First-principles data

Calculations on a C atom (in a molecule with no bond to the surface; bonded to 3 H and C) of intact adsorbed HexSH on α-cristobalite SiO2(101) surface with 4.9 single silanol groups per nm² (coverage 0.61 × 10¹⁴ cm⁻²) with r2SCAN ΔSCF on r2SCAN+rVV10 geometries (remark: its lab check passed, but had no case like this) yield a core-level C 1s binding energy (from the vacuum level of the adsorbate-free surface, calibrated to one measured line) of 289.61 eV.
With optB88-vdW//rev-vdW-DF2, we obtain for dissociation of adsorbed AlH(CH3O) into Al(CH3O)* and H* on Al-terminated Al3Ta(110) (remark: the same calculation in rev-vdW-DF2 missed its lab check; the saddle is mainly another motion than the bond's breaking; the top lies below the separated reactants or products) an activation barrier from the adsorbed reactant of 0.79 eV.
Calculations on an isolated slab with 8 metal-atom layers built from bulk P42/nmc HfO2 in the (001) orientation (orientation given for a 3.6 × 3.6 × 5.2 Å bulk cell, top and bottom each with 2 × (O exchanged for 2 F) per 25 Å²) with r2SCAN+rVV10 (remark: not checked against measurements) yield an energy of the crystal that it was cut from relative to the bulk monoclinic (P21/c) phase of 127.8 meV per cation.
With HSE06, we obtain for F on C's site in C (Fd-3m) (charge +2, spin 1/2, about C3v symmetry, nucleus: F with 1 C at 1.46 Å, part of the defect, 1.95 Å from the atom with the most spin) (remark: in a test radical the isotropic part was over 25% off the all-electron value) a principal ¹⁹F hyperfine value (smallest in size) of 3132 MHz, a principal ¹⁹F hyperfine value (middle in size) of 3132 MHz, a principal ¹⁹F hyperfine value (largest in size) of 3173 MHz and a core-polarization part of the isotropic ¹⁹F hyperfine coupling of 56.2 MHz.
Calculations on La on Si's site in 3C-SiC (F-43m) (charge -1) with r²SCAN yield an on-site force constant of La (in any direction) of 20.0 eV/Å².
With ωB97X-D3(BJ), we obtain for the transition state of the gas-phase protolysis TaI5 + HCl → TaClI4 + HI (singlet path) a Ta-I distance (breaking bond) of 2.93 Å, a Ta-I Mayer bond order (breaking bond) of 0.63, a H-Cl distance (breaking bond) of 1.63 Å, a H-Cl Mayer bond order (breaking bond) of 0.35, a Ta-Cl distance (forming bond) of 2.54 Å and a Ta-Cl Mayer bond order (forming bond) of 0.68.
With r2SCAN+SOC + Boltzmann transport, we obtain for L10 PtZn (remark: the same calculation in r2SCAN missed its lab check) a phonon-limited resistivity at 295 K (along a) of 4.03 μΩ cm, a phonon-limited resistivity at 295 K (along c) of 2.85 μΩ cm and a phonon-limited resistivity at 295 K (averaged over directions) of 3.54 μΩ cm.
With ωB97M-V//ωB97X-D3(BJ), we obtain for the gas-phase reaction MoOF4 + cyclo[NHSiH2NHSiH2] → MoO(NHSiH2NHSiH2F)F3 (second reactant: a molecular model of a silazane ring of two Si; surface modeled: silicon nitride) a Eckart tunneling factor at the highest transition state (100 °C) of 1, a Eckart tunneling factor at the highest transition state (200 °C) of 1, a Eckart tunneling factor at the highest transition state (300 °C) of 1 and a Eckart tunneling factor at the highest transition state (400 °C) of 1.
Calculations on the reaction of adsorbed TiBr4 with adsorbed AlH2 to give adsorbed AlH2Br and adsorbed TiBr3 on Al-terminated γ-TiAl(110) with optB88-vdW//rev-vdW-DF2 (remark: the same calculation in rev-vdW-DF2 missed its lab check) yield an activation barrier from the separately adsorbed reactants of 0.28 eV.
Calculations on 5-atom Pt cluster on the W(110) surface (most stable 3D or vertical isomer) with r2SCAN+rVV10 yield a shortest Pt-Pt distance within the cluster of 2.58 Å, a shortest distance to a surface W atom of 2.48 Å, a net Bader charge on the cluster of -2.95 e, a net Hirshfeld spin moment on the cluster of 0.0 μB and an adhesion energy against the free cluster frozen in this shape (positive if bound) of 19.19 eV.
With scalar-relativistic ωB97M-V, we obtain for an isolated neutral C–Pt atom pair (lowest electronic state found, classical scattering, repulsive part of the potential, vs. center-of-mass energy) (remark: not checked against measurements) a momentum-transfer cross section (at 100 eV) of 2.57 Å², a momentum-transfer cross section (at 300 eV) of 1.62 Å², a momentum-transfer cross section (at 1000 eV) of 0.825 Å² and a momentum-transfer cross section (at 3000 eV) of 0.386 Å².
With LAK on r2SCAN geometries, we obtain for an O atom (bonded to 1 In and 3 Zn; 3.71 Å from the defect) at interstitial H (charge -1; as a hydroxyl; nearest metals Zn at 2.3 Å, Zn at 2.4 Å, Zn at 2.5 Å, In at 2.8 Å and Zn at 3.0 Å) in amorphous InZnO_x (In/Zn = 1/2) (remark: such values missed their lab check; a learned potential made the glass; metals trap two of the electrons, and in HSE06 such forms are almost never as stable as charge +1) a quadrupole coupling C_Q of ¹⁷O of 2.30 MHz.
Calculations on one N atom replacing one O atom in a-InGaZnO4 cooled at a rate of 270 K ps⁻¹ (O site originally coordinated by two Ga (1.87, 1.92 Å), In (2.18 Å) and Zn (2.22 Å), EF at the CBM, referenced to ½N2 and ½O2) with HISS (remark: a learned potential made the glass; not checked against measurements, and a related check on crystals missed; one site in one model; may include the glass's own relaxation) yield a formation energy (charge +1) of 6.29 eV and a formation energy (charge -1) of 3.65 eV.
With CCSD(T)//ωB97X-D3(BJ), we obtain for the gas-phase dissociative ionization e⁻ + PhSH → Ph + SH⁺ + 2 e⁻ (parent molecule: benzenethiol) (remark: not checked against measurements) a thermochemical threshold energy at 0 K of 14.05 eV.
Calculations on dissociative electron attachment to gas-phase CF3CH2I yielding H⁻ and CF3CHI (parent molecule: 1,1,1-trifluoro-2-iodoethane) with CCSD(T)//ωB97X-D3(BJ) (remark: not checked against measurements) yield a thermochemical threshold energy at 0 K of 3.54 eV.
Calculations on the Σ3 (55-1)/(117)[1-10] asymmetric tilt grain boundary in rock-salt TiC with r²SCAN (remark: not checked against measurements) yield a grain boundary energy of 2.083 J/m² and an excess volume per area of 0.25 Å.